Computed values

DFT-PBEsol gives the band of the Ge-Cl stretch of Cl bonded to Ge (one mode per cell) at the reacting site before the step Cl* + H* → HCl(g) (at neighbouring atoms of two dimers in one row (Ge-Cl and Ge-H)) on otherwise clean Si(001)-2×1 (2.4 nm² cell) (remark: not checked against measurements; rough, from few k-points) an infrared intensity (per cell, summed over both in-plane directions) of 25 km/mol.
r2SCAN+rVV10 predicts that the band of the rock of CH3 bonded to Si (the highest in wavenumber of 3 such; 3 modes per cell) at the reacting site after the step N-H* + SiMe3(NMe2) → N-SiMe3* + HNMe2 on α-cristobalite SiO2(101) slab bearing 4.9 NH2 per square nanometer of surface (1.6 nm² cell) (remark: not checked against measurements; one of several forms of this termination; the product may have lower forms) has an infrared intensity (per cell, field normal to the surface) of 47 km/mol.